DFT results

We ran r2SCAN on Nb solute at the hcp Ru Σ7 (0001) twist grain boundary (most stable site, one solute atom per 1.33 nm²) and found that its shortest Nb–Ru interatomic distance involving the solute is 2.60 Å, its Bader partial charge of the Nb impurity atom is 1.30 e and its niobium solute atomic volume from Voronoi analysis is 14.5 Å3.